At the r2SCAN+rVV10 level, NiVCl6 (space group R-3) shows an E_f of -1.26 eV per atom.
According to r2SCAN+rVV10, La2ThSnSe3 (space group Cc, #9) has a total magnetic moment per atom of 0.00 μB per atom.